{"formula": "wurtzite BeTe", "sg": "P6_3mc, No. 186", "case": "interstitial hydrogen (H_i)", "xc": "the study of a defect in HSE06 (with r2SCAN's lattice and size correction)", "defect's donor level by HSE06, below the conduction-band bottom [eV]": 2.22, "defect's acceptor level by HSE06, above the valence-band top [eV]": 0.70, "defect's deepest level by HSE06, from the nearer band edge [eV]": 0.70, "formation energy of interstitial H⁺ at the valence-band top, from H2 gas, by HSE06 [eV]": 1.66}
{"formula": "CdCuLiSiSe4", "sg": "I-4, No. 82", "case": "vacant selenium site (Va_Se)", "xc": "the study of a defect in HSE06 (with r2SCAN+rVV10's lattice and size correction)", "defect's donor level by HSE06, below the conduction-band bottom [eV]": 1.53, "defect's acceptor level by HSE06, above the valence-band top [eV]": 2.15, "distance of the anion vacancy's deepest level from a band edge, by HSE06 [eV]": 0.65}
{"formula": "Cu2ZnSiTe4", "sg": "I-4", "case": "interstitial H", "xc": "the study of a defect in HSE06 (with r2SCAN's lattice and size correction)", "defect's donor level by HSE06, below the conduction-band bottom [eV]": 0.97, "defect's acceptor level by HSE06, above the valence-band top [eV]": 0.45, "defect's deepest level by HSE06, from the nearer band edge [eV]": 0.45, "formation energy of interstitial H⁺ at the valence-band top, from H2 gas, by HSE06 [eV]": 1.50}
{"formula": "Al3Li3K6Sb2As4", "sg": "Ibam, No. 72", "case": "vacant arsenic site (Va_As)", "xc": "the study of a defect in HSE06 (with r2SCAN+rVV10's lattice and size correction)", "defect's donor level by HSE06, below the conduction-band bottom [eV]": 0.55, "distance of the As vacancy's deepest level from a band edge, by HSE06 [eV]": 0.55}
{"formula": "Al6ZnAs4Se4", "sg": "Pm, No. 6", "case": "substitutional beryllium impurity at the aluminum site (Be_Al)", "xc": "the study of a defect in HSE06 (with r2SCAN+rVV10's lattice and size correction)", "defect's donor level by HSE06, below the conduction-band bottom [eV]": 2.07, "defect's acceptor level by HSE06, above the valence-band top [eV]": 0.43, "defect's deepest level by HSE06, from the nearer band edge [eV]": 0.43}
{"formula": "ScZnKSeS2", "sg": "Cmc2_1, No. 36", "case": "substitutional phosphorus impurity at the sulfur site (P_S)", "xc": "the study of a defect in HSE06 (with r2SCAN's lattice and size correction)", "defect's donor level by HSE06, below the conduction-band bottom [eV]": 2.39, "defect's acceptor level by HSE06, above the valence-band top [eV]": 0.54, "defect's deepest level by HSE06, from the nearer band edge [eV]": 0.54}
{"formula": "Cu2SiSeS2", "sg": "Cmc2_1, No. 36", "case": "interstitial hydrogen (H_i)", "xc": "the study of a defect in HSE06 (with r2SCAN's lattice and size correction)", "defect's donor level by HSE06, below the conduction-band bottom [eV]": 1.47, "defect's acceptor level by HSE06, above the valence-band top [eV]": 0.84, "defect's deepest level by HSE06, from the nearer band edge [eV]": 0.84, "formation energy of interstitial H⁺ at the valence-band top, from H2 gas, by HSE06 [eV]": 1.03}
{"formula": "HgCsCl3", "sg": "P3_2, No. 145", "case": "substitutional sulfur impurity at the chlorine site (S_Cl)", "xc": "the study of a defect in HSE06 (on r2SCAN+rVV10's structures)", "defect's donor level by HSE06, below the conduction-band bottom [eV]": 0.91, "defect's acceptor level by HSE06, above the valence-band top [eV]": 1.28, "defect's deepest level by HSE06, from the nearer band edge [eV]": 0.91}
{"formula": "Ba3Ge2Te6", "sg": "R-3c, No. 167", "case": "interstitial hydrogen (H_i)", "xc": "the study of a defect in HSE06 (with r2SCAN's lattice and size correction)", "defect's donor level by HSE06, below the conduction-band bottom [eV]": 0.86, "defect's acceptor level by HSE06, above the valence-band top [eV]": 1.10, "defect's deepest level by HSE06, from the nearer band edge [eV]": 0.86, "formation energy of interstitial H⁺ at the valence-band top, from H2 gas, by HSE06 [eV]": 0.68}
{"formula": "CuLi2PSe4", "sg": "I-4, No. 82", "case": "vacant selenium site (Va_Se)", "xc": "the study of a defect in HSE06 (with r2SCAN's lattice and size correction)", "defect's donor level by HSE06, below the conduction-band bottom [eV]": 2.09, "distance of the anion vacancy's deepest level from a band edge, by HSE06 [eV]": 0.37}
{"formula": "Sn3ZnO7", "sg": "P-1, No. 2", "case": "substitutional antimony impurity at the tin site (Sb_Sn)", "xc": "a hydrogen-like model (on r2SCAN's band mass)", "remark": "a hydrogen-like estimate", "defect's donor level by HSE06, below the conduction-band bottom [eV]": 0.02, "defect's deepest level by HSE06, from the nearer band edge [eV]": 0.02}
{"formula": "Be2Zn2MgTe5", "sg": "C2, No. 5", "case": "interstitial hydrogen (H_i)", "xc": "the study of a defect in HSE06 (with r2SCAN's lattice and size correction)", "defect's donor level by HSE06, below the conduction-band bottom [eV]": 1.92, "defect's acceptor level by HSE06, above the valence-band top [eV]": 0.99, "defect's deepest level by HSE06, from the nearer band edge [eV]": 0.99, "formation energy of interstitial H⁺ at the valence-band top, from H2 gas, by HSE06 [eV]": 1.04}
{"formula": "AlBe2CuS4", "sg": "Pmn2_1, No. 31", "case": "substitutional nickel impurity at the copper site (Ni_Cu)", "xc": "the study of a defect in HSE06 (with r2SCAN's lattice and size correction)", "defect's donor level by HSE06, below the conduction-band bottom [eV]": 3.16, "defect's acceptor level by HSE06, above the valence-band top [eV]": 3.08, "defect's deepest level by HSE06, from the nearer band edge [eV]": 0.91}
{"formula": "Hf2N2S", "sg": "P-3m1, No. 164", "case": "interstitial hydrogen (H_i)", "xc": "the study of a defect in HSE06 (with r2SCAN+rVV10's lattice and size correction)", "defect's donor level by HSE06, below the conduction-band bottom [eV]": 0.50, "defect's acceptor level by HSE06, above the valence-band top [eV]": 1.26, "defect's deepest level by HSE06, from the nearer band edge [eV]": 0.50, "formation energy of interstitial H⁺ at the valence-band top, from H2 gas, by HSE06 [eV]": 0.41}
{"formula": "Tl3KCl4", "sg": "Im-3m, No. 229", "case": "substitutional sulfur impurity at the chlorine site (S_Cl)", "xc": "the study of a defect in HSE06 (with r2SCAN+rVV10's lattice and size correction)", "defect's donor level by HSE06, below the conduction-band bottom [eV]": 2.11, "defect's acceptor level by HSE06, above the valence-band top [eV]": 0.75, "defect's deepest level by HSE06, from the nearer band edge [eV]": 0.75}
{"formula": "SbS2", "sg": "C2/m, No. 12", "case": "interstitial hydrogen (H_i)", "xc": "the study of a defect in HSE06 (in r2SCAN+rVV10's lattice)", "defect's donor level by HSE06, below the conduction-band bottom [eV]": 1.04, "defect's acceptor level by HSE06, above the valence-band top [eV]": 0.69, "defect's deepest level by HSE06, from the nearer band edge [eV]": 0.69, "formation energy of interstitial H⁺ at the valence-band top, from H2 gas, by HSE06 [eV]": 0.36}
{"formula": "Ga3In2Na5O10", "sg": "C2/m, No. 12", "case": "interstitial hydrogen (H_i)", "xc": "the study of a defect in HSE06 (with r2SCAN's lattice and size correction)", "defect's donor level by HSE06, below the conduction-band bottom [eV]": 0.11, "defect's acceptor level by HSE06, above the valence-band top [eV]": 4.13, "defect's deepest level by HSE06, from the nearer band edge [eV]": 0.11, "formation energy of interstitial H⁺ at the valence-band top, from H2 gas, by HSE06 [eV]": -1.50}
{"formula": "Al3InP4", "sg": "Pmn2_1, No. 31", "case": "substitutional silicon impurity at the phosphorus site (Si_P)", "xc": "the study of a defect in HSE06 (with r2SCAN's lattice and size correction)", "defect's donor level by HSE06, below the conduction-band bottom [eV]": 2.36, "defect's acceptor level by HSE06, above the valence-band top [eV]": 0.47, "defect's deepest level by HSE06, from the nearer band edge [eV]": 0.47}
{"formula": "ReAlMgN4", "sg": "P4_122, No. 91", "case": "substitutional gallium impurity at the magnesium site (Ga_Mg)", "xc": "the study of a defect in HSE06 (in r2SCAN's lattice)", "defect's donor level by HSE06, below the conduction-band bottom [eV]": 0.39, "defect's acceptor level by HSE06, above the valence-band top [eV]": 2.64, "defect's deepest level by HSE06, from the nearer band edge [eV]": 0.39}
{"formula": "SnPbKRbBr2Cl4", "sg": "P-1, No. 2", "case": "substitutional sulfur impurity at the chlorine site (S_Cl)", "xc": "the study of a defect in HSE06 (with r2SCAN+rVV10's lattice and size correction)", "defect's donor level by HSE06, below the conduction-band bottom [eV]": 2.12, "defect's acceptor level by HSE06, above the valence-band top [eV]": 0.48, "defect's deepest level by HSE06, from the nearer band edge [eV]": 0.48}
{"formula": "Be3ZnSe4", "sg": "I-42m, No. 121", "case": "substitutional arsenic impurity at the selenium site (As_Se)", "xc": "the study of a defect in HSE06 (with r2SCAN's lattice and size correction)", "defect's donor level by HSE06, below the conduction-band bottom [eV]": 3.11, "defect's acceptor level by HSE06, above the valence-band top [eV]": 1.02, "defect's deepest level by HSE06, from the nearer band edge [eV]": 1.02}
{"formula": "BeSiAs2", "sg": "Pna2_1, No. 33", "case": "interstitial hydrogen (H_i)", "xc": "the study of a defect in HSE06 (with r2SCAN+rVV10's lattice and size correction)", "defect's donor level by HSE06, below the conduction-band bottom [eV]": 0.93, "defect's acceptor level by HSE06, above the valence-band top [eV]": 0.60, "defect's deepest level by HSE06, from the nearer band edge [eV]": 0.60, "formation energy of interstitial H⁺ at the valence-band top, from H2 gas, by HSE06 [eV]": 1.51}
{"formula": "KScSe2", "sg": "R-3m", "case": "As on Se's site", "xc": "the study of a defect in HSE06 (with r2SCAN's lattice and size correction)", "defect's donor level by HSE06, below the conduction-band bottom [eV]": 1.65, "defect's acceptor level by HSE06, above the valence-band top [eV]": 0.70}
{"formula": "Al2N3H3", "sg": "Cmc2_1, No. 36", "case": "vacant nitrogen site (Va_N)", "xc": "the study of a defect in HSE06 (on r2SCAN's structures)", "defect's donor level by HSE06, below the conduction-band bottom [eV]": 1.08, "defect's acceptor level by HSE06, above the valence-band top [eV]": 3.84, "distance of the anion vacancy's deepest level from a band edge, by HSE06 [eV]": 1.08}
{"formula": "AlSi2C2N", "sg": "P3m1, No. 156", "case": "substitutional boron impurity at the carbon site (B_C)", "xc": "the study of a defect in HSE06 (with r2SCAN's lattice and size correction)", "defect's donor level by HSE06, below the conduction-band bottom [eV]": 2.74, "defect's acceptor level by HSE06, above the valence-band top [eV]": 1.04, "defect's deepest level by HSE06, from the nearer band edge [eV]": 1.04}
{"formula": "AlLiSi2N4", "sg": "I-4, No. 82", "case": "vacant nitrogen site (Va_N)", "xc": "the study of a defect in HSE06 (with r2SCAN's lattice and size correction)", "defect's donor level by HSE06, below the conduction-band bottom [eV]": 1.09, "defect's acceptor level by HSE06, above the valence-band top [eV]": 4.26, "distance of the anion vacancy's deepest level from a band edge, by HSE06 [eV]": 1.09}
{"formula": "Be3ZnTe4", "sg": "Pmn2_1, No. 31", "case": "interstitial hydrogen (H_i)", "xc": "the study of a defect in HSE06 (with r2SCAN's lattice and size correction)", "defect's donor level by HSE06, below the conduction-band bottom [eV]": 1.84, "defect's acceptor level by HSE06, above the valence-band top [eV]": 0.73, "defect's deepest level by HSE06, from the nearer band edge [eV]": 0.73, "formation energy of interstitial H⁺ at the valence-band top, from H2 gas, by HSE06 [eV]": 1.45}
{"formula": "Ge2Si3", "sg": "P41212", "case": "As on Ge's site", "xc": "a hydrogen-like model (on r2SCAN+rVV10's band mass)", "remark": "a hydrogen-like estimate", "defect's donor level by HSE06, below the conduction-band bottom [eV]": 0.03, "defect's deepest level by HSE06, from the nearer band edge [eV]": 0.03}
{"formula": "wurtzite AlP", "case": "substitutional silicon impurity at the phosphorus site (Si_P)", "xc": "the study of a defect in HSE06 (with r2SCAN's lattice and size correction)", "defect's donor level by HSE06, below the conduction-band bottom [eV]": 2.60, "defect's acceptor level by HSE06, above the valence-band top [eV]": 0.71, "defect's deepest level by HSE06, from the nearer band edge [eV]": 0.71}
{"formula": "TiGeO4", "sg": "I-4m2, No. 119", "case": "vacant oxygen site (Va_O)", "xc": "the study of a defect in HSE06 (with r2SCAN's lattice and size correction)", "defect's donor level by HSE06, below the conduction-band bottom [eV]": 0.53, "distance of the anion vacancy's deepest level from a band edge, by HSE06 [eV]": 0.53}
{"formula": "Mg3W4Se4S4Cl6", "sg": "P3", "case": "Cl vacancy", "xc": "the study of a defect in HSE06 (with r2SCAN+rVV10's lattice and size correction)", "defect's donor level by HSE06, below the conduction-band bottom [eV]": 0.45, "defect's acceptor level by HSE06, above the valence-band top [eV]": 2.06, "distance of the anion vacancy's deepest level from a band edge, by HSE06 [eV]": 0.45}
{"formula": "LiNbO2", "sg": "P63/mmc", "case": "interstitial H", "xc": "the study of a defect in HSE06 (with r2SCAN's lattice and size correction)", "defect's donor level by HSE06, below the conduction-band bottom [eV]": 0.80, "defect's acceptor level by HSE06, above the valence-band top [eV]": 1.95, "defect's deepest level by HSE06, from the nearer band edge [eV]": 0.80, "formation energy of interstitial H⁺ at the valence-band top, from H2 gas, by HSE06 [eV]": 1.79}